When a C atom (in C5H7O2; bonded to H and 2 C) of reacted acetylacetone (enol) (split into C5H7O2 (on Zr) and H (on O)) on ZrO2(001) (monoclinic, hydroxylated, bridging OH at 7.5 nm⁻²) (surface coverage 0.93 nm⁻²) is calculated with HSE06 ΔSCF on r2SCAN+rVV10 geometries (remark: not checked against measurements; other products may be lower), the C 1s core-level shift (CLS) referenced to the C with H and 2 C as bonded neighbors in an isolated Hacac molecule is -1.18 eV.
When a free-standing (010) slab of polar orthorhombic (Pca21) HfO2 with 6 cation layers (polar axis c, 2×1 cell, bare, doped with 2 Al for Hf and 1 O vacancy per 53 Å² cell, dopants in the second cation layer at the face with the higher vacuum level before doping) is calculated with one-shot HSE06 on r2SCAN+rVV10 orbitals and geometries (remark: not checked against measurements), the solution energy relative to corundum and monoclinic HfO2 is 0.459 eV per Al.
We ran CCSD(T)//ωB97X-D3(BJ) on the gas-phase dissociation ZrCl3(NMe2) → ZrCl3 + NMe2 (remark: not checked against measurements) and found that its bond dissociation energy at 0 K is 3.99 eV.
When a 5-atom Zn cluster on hydroxylated α-Al2O3(0001), with 15.3 bridging OH per nm² (lowest form found, unreacted with the surface) is calculated with rev-vdW-DF2 (remark: the same calculation in r2SCAN+rVV10 missed its lab check), the cluster binding energy per atom vs. separated adatoms on the surface (positive = bound) is 0.15 eV, the ΔE for detaching one adatom to infinite separation on the surface is 0.17 eV, the formation energy per atom relative to the bulk metal is 0.78 eV and the average binding energy per atom of the supported cluster, free-atom reference (positive = bound) is 0.32 eV.
We ran HSE06 on r2SCAN geometries on an O atom (bonded to 2 Ga and 2 Zn; 3.50 Å from the defect) at an O vacancy (charge +2; the missing O was bonded to 2 Ga and 1 Zn; nearest metals Ga at 2.5 Å, Zn at 2.7 Å, Ga at 2.7 Å, Ga at 2.9 Å and Ga at 3.1 Å) in amorphous 1:2:1 indium-gallium-zinc oxide (remark: such values missed their lab check; a learned potential made the glass) and found that its NQCC C_Q for ¹⁷O is -2.89 MHz.
We ran PBEsol on HSE06 geometries on Ti on Mg's site next to a vacancy of O in MgO (Fm-3m) (charge 0, spin 1, about C4v symmetry, nucleus: O with 6 Mg at 2.10 to 2.11 Å, 4.59 Å from the atom with the most spin, mean of 4 alike) and found that its isotropic hyperfine interaction with the oxygen-17 nucleus is 1.99 MHz, its anisotropic ¹⁷O hyperfine coupling constant b (A∥ = a + 2b) is 0.12 MHz, its CQ(¹⁷O) is -0.17 MHz and its integrated spin magnetization in the atom's Voronoi volume is -0.002 electrons.
We ran DD-RSH-CAM on P on S's site in zinc-blende ZnS (F-43m) (remark: not converged with the cell's size; a charge may not be stable; this method missed its lab check) and found that its (2+/1+) thermodynamic transition level above the valence band edge is 0.22 eV and its (2+/1+) thermodynamic transition level below the conduction band edge is 3.87 eV.
We ran rev-vdW-DF2 on B in place of one Ti atom 0.4 Å below the Si/Ti-terminated TiSi(210) surface (axes b < c < a, B relaxes off the site) and found that its Δz of B from the topmost clean-surface atoms (positive outward) is -1.19 Å, its shift of B from its lattice site is 1.34 Å, its nearest-neighbor B–Si distance is 2.13 Å, its nearest-neighbor B–Ti distance is 2.19 Å, its B Bader charge is -1.21 e and its largest shift in a host atom's position is 0.32 Å.